First-principles data

According to r2SCAN+rVV10, Li2Ba2USe5 (space group C2/m) has an E(VB) − E(VB−1) in the spin channel of the valence-band maximum of 0.36 eV.

At the r2SCAN+rVV10 level, KAuUSe3 (space group Cmcm) shows a NV (300 K) of 1.3e+20 per cm³, an E(VB) − E(VB−1) in the spin channel of the valence-band maximum of 0.00 eV and a separation of the valence-band edges of the two spin channels of 0.46 eV.